Formula	Case	Theory	Remark	Smallest bond length d(Zn–O) [Å]	Zn-O bond length (max) [Å]	d(Zn–O_ads) [Å]
hydroxylated w-ZnO(0001) with a bridging OH coverage of 5.6 nm⁻²	surface Zn atom (bonded to 3 O, and to O of the adsorbate; 1.3 Å below the adsorbate-free surface's top heavy atom) beside intact adsorbed H2O, coverage 0.92 per nm²	r2SCAN+rVV10	the slab has an unscreened polarization field; a bond of the surface opens	1.97	1.99	2.02